Within HSE06 ΔSCF on r2SCAN geometries, a Ga atom (with a share of the trapped electrons; neighbours O at 1.89, 2.03, 2.04 and 2.10 Å; nearest metal Ga at 2.42 Å; 3.63 Å from the defect) at an O vacancy holding one H (charge -1; as H on metal; the missing O was bonded to 3 Ga; nearest metals Ga at 1.9 Å, Ga at 2.0 Å, Ga at 2.2 Å, Ga at 3.0 Å and Ga at 3.2 Å) in amorphous Ga2O3 (remark: not checked against measurements; a learned potential made the glass; metals trap two of the electrons; without the cell's charged background, about 0.2 eV higher per unit of positive charge) is found to have a core-electron binding energy shift ΔCEBE of Ga 2p from the Ga mean in the defect-free film of -1.20 eV. Within r2SCAN ΔSCF, a Ga atom (with a share of the trapped electrons; neighbours O at 1.86, 1.93 and 2.14 Å; nearest metal Zn at 2.33 Å; 1.82 Å from the defect) at an O vacancy holding one H (charge -1; as H on metal; the missing O was bonded to 1 In, 1 Ga and 2 Zn; nearest metals Ga at 1.8 Å, Zn at 1.8 Å, In at 2.4 Å, Zn at 2.4 Å and Ga at 2.6 Å) in amorphous 3:2:1 indium-gallium-zinc oxide (remark: not checked against measurements; a learned potential made the glass; it may ionize in a larger cell; metals trap two of the electrons, and in HSE06 such forms are almost never as stable as charge +1; without the cell's charged background, about 0.2 eV higher per unit of positive charge) is found to have a core-electron binding energy shift ΔCEBE of Ga 2p from the Ga mean in the defect-free film of -0.68 eV. A Ga atom (neighbours O at 1.84, 1.85 and 1.86 Å; H at 1.56 Å; nearest metal Ga at 3.13 Å; 1.56 Å from the defect) at an O vacancy holding two H (charge 0; as two H on metals; the missing O was bonded to 1 In and 2 Ga; nearest metals Ga at 2.0 Å, In at 2.1 Å, Ga at 2.5 Å, In at 3.0 Å and Ga at 3.4 Å) in amorphous 2:3:1 indium-gallium-zinc oxide was studied in LAK ΔSCF on r2SCAN geometries (remark: not checked against measurements; a learned potential made the glass), where its core-electron binding energy shift ΔCEBE of Ga 2p from the Ga mean in the defect-free film equals -0.42 eV. Within r2SCAN ΔSCF, a Ga atom (neighbours O at 1.83, 1.87 and 1.91 Å; H at 1.65 Å; nearest metal Zn at 2.89 Å; 1.65 Å from the defect) at an O vacancy holding one H (charge -1; as H on metal; the missing O was bonded to 2 Ga and 1 Zn; nearest metals Ga at 1.4 Å, Zn at 1.8 Å, Ga at 2.2 Å, Ga at 3.1 Å and Ga at 3.2 Å) in amorphous gallium-zinc oxide (2:1 Ga:Zn) (remark: not checked against measurements; a learned potential made the glass; metals trap two of the electrons; without the cell's charged background, about 0.2 eV higher per unit of positive charge) is found to have a core-electron binding energy shift ΔCEBE of Ga 2p from the Ga mean in the defect-free film of 0.45 eV.